First-principles data

With MEAM (force field), we obtain for rhombohedral Mn₃Fe₈Co (space group No. 155) an atomic volume of 11.9 Å³ per atom.
With PBEsol, we obtain for trigonal ScInGa₂S₆ (space group No. 164) an atomic volume of 20.8 Å³ per atom.